Calculated properties

[DFT-r2SCAN] tetragonal ThCr2Si2 (I4/mmm), (001)-oriented surface: surface energy γ = 2.2 J/m²
[r2SCAN+rVV10] tetragonal SrPb3OSe3 (P4/mmm), (212)-oriented surface (remark: perhaps lowered by a distortion): surface energy γ = 0.2 J/m²